Calculated properties

| Crystal | Functional | Reversible work per unit area to separate the interface into two free surfaces [J m-2] | Adhesion work (no more than twice the surface energy of the metal) [J m-2] | Angle of contact [degrees] | Interface spacing [Å] |
|---|---|---|---|---|---|
| Al3Sc(111) on TaC(110) (rock salt structure) | r2SCAN+rVV10 | 3.73 | 3.00 | 0 | 1.92 |